Simulation summary

When the gas-phase dissociative ionization e⁻ + IrCp(CO)(N2) → IrCp(CO)⁺ + N2 + 2 e⁻ is calculated with B2GP-PLYP-D3(BJ)//ωB97X-D3(BJ) (remark: not checked against measurements), the 0 K thermochemical threshold energy is 8.54 eV.

We ran r2SCAN+rVV10 on the band of the symmetric Mo-O stretch of O bonded to Mo (one mode per cell) at the reacting site after the step Si-H* + MoO2Cl2 → Si-MoO2Cl* + HCl on hydrogen-terminated silicon (111) with one hydrogen atom on every surface atom (1.2 nm² surface cell) (remark: not checked against measurements; this method's intensities are noisy on Si and Ge, and weak ones by twofold or more; the product may have lower forms) and found that its out-of-plane IR intensity per cell is 17 km/mol.

We ran RPBE//rev-vdW-DF2 on SiCl3N(CH3)2* → N(CH3)2* + SiCl3* on Ru/Si-terminated RuSi(110) with the CsCl structure (remark: only an estimate, as no saddle converged) and found that its apparent activation energy relative to the gas-phase reactant is 2.28 eV.

When Al(Me-amd)(CH3) adsorbed on Al-terminated θ-CuAl2(001) precovered with 8.2 N per nm² (1.46 nm² cell, Me-amd: N,N'-dimethylacetamidinate) is calculated with rev-vdW-DF2 (remark: the surface itself rearranges; the search may have missed a lower arrangement of the layer; may include a further rebuilding of the surface), the net adsorbate charge (Bader partitioning of the electron density) is -0.79 e, the work-function difference between the surface with and without the adsorbate is -0.50 eV and the highest harmonic vibrational frequency of the adsorbate is 3014 1/cm.